Computed values

rev-vdW-DF2 run on NO adsorbed on Si-terminated PtSi(011) (axes b < a < c) finished: shortest bond from adsorbate N to surface Si = 1.82 Å, shortest bond from adsorbate N to surface Pt = 2.32 Å, shortest bond from adsorbate O to surface Si = 1.72 Å, N-O bond length within the adsorbate = 1.48 Å
ωB97M-V//ωB97X-D3(BJ) run on the gas-phase dissociation RhBr⁺ → Rh + Br⁺ (remark: not checked against measurements; includes a large, rough spin-orbit shift; a ground state's spin is unsure; an atom's spin-orbit lowering may be too small) finished: dissociation energy at 0 K = 6.13 eV
DFT (r2SCAN) run on the hcp Ru(0001) / 11 atomic planes of N-terminated rock-salt TiN(111) / hcp Ru(0001) junction, listed from the bottom up, matched at 9:7:9 surface cells, strained by up to 1.6%, each crystal's close-packed rows turned from the last one's by 19° then 19° (remark: an idealized interface) finished: interlayer spacing (between the TiN and the upper Ru) = 1.77 Å, shortest N-Ru distance (between the TiN and the upper Ru) = 2.00 Å, shortest Ti-Ru distance (between the TiN and the upper Ru) = 2.83 Å
hybrid DFT (HSE06) run on polar orthorhombic (Pca21) ZrO2 with Y on 3.12% of the cation sites and F on 1.56% of the anion sites, stress-free, one quasi-random Zr31YO63F cell, single domain, axis 1 the long one and 3 along the polarization as counted from fluorite (remark: not checked against measurements) finished: piezoelectric constant e33 = -1.36 C/m², piezoelectric constant e31 = -1.96 C/m², piezoelectric constant e32 = -1.75 C/m², piezoelectric constant e15 = -0.32 C/m², piezoelectric constant e24 = 0.63 C/m²